Simulation summary

- clean Si(001)-2×1, band of the bend of SiH bonded to two Cl and Ge (the lower in wavenumber of 2 such; one mode per cell) at the reacting site after the step SiH2Cl2(g) → SiHCl2* + H* (at the two atoms of one dimer (bare Ge and bare Ge)), 2.4 nm² cell: rev-vdW-DF2 (remark: not checked against measurements; the product may have lower forms) infrared intensity (per cell, field normal to the surface) 76 km/mol